CuAl2AsSe2 in I-4m2 by DFT-r2SCAN -> computed Kane energy at the minimum direct band gap 1.56 eV
AgIn5Se8 in #111 by DFT-r2SCAN -> computed Kane energy at the minimum direct band gap 2.56 eV
cesium zirconate in #63, gap: HSE06, wavelength: 589, thickness: 500 by DFT-r2SCAN -> computed Kane energy at the minimum direct band gap 0.41 eV
Sb3AsTe6 in #11 by r2SCAN+D4 -> computed Kane energy at the minimum direct band gap 0.51 eV
orthorhombic distrontium silicide in #62 by r2SCAN+rVV10 -> computed Kane energy at the minimum direct band gap 1.68 eV
Fe2O(BO3) warwickite in #14 by r2SCAN+U -> computed Kane energy at the minimum direct band gap 0.02 eV, computed offset of the absorption edge above Eg 0.01 eV, birefringence Δn at 589 nm 0.141, refractive index n (λ = 589 nm) 2.39
K4CdP2 in #166 by DFT-r2SCAN -> computed Kane energy at the minimum direct band gap 0.00 eV
tellurium dioxide in #19 by r2SCAN+rVV10 -> computed Kane energy at the minimum direct band gap 1.08 eV, computed offset of the absorption edge above Eg 0.12 eV
InGa2N3 in #36 by DFT-r2SCAN -> computed Kane energy at the minimum direct band gap 6.35 eV
CuGaGeTe4 in #82 by DFT-r2SCAN -> computed Kane energy at the minimum direct band gap 3.59 eV
Cd4BeSe5 in #82 by DFT-r2SCAN -> computed Kane energy at the minimum direct band gap 10.53 eV
scheelite-type CaMoO4 in I41/a by DFT-r2SCAN -> computed Kane energy at the minimum direct band gap 0.00 eV, computed offset of the absorption edge above Eg 0.29 eV
Ca3Mo2O7 in #9 by r2SCAN+U -> computed Kane energy at the minimum direct band gap 0.00 eV, computed offset of the absorption edge above Eg 0.16 eV, birefringence Δn at 589 nm 1.774, refractive index n (λ = 589 nm) 1.63
Bi4MgTe7 in #164 by DFT-r2SCAN -> computed Kane energy at the minimum direct band gap 0.35 eV
Ca5In2Sb6 in #55 by r2SCAN+rVV10 -> computed Kane energy at the minimum direct band gap 0.02 eV
M-fergusonite lutetium niobate by DFT-r2SCAN -> computed Kane energy at the minimum direct band gap 0.00 eV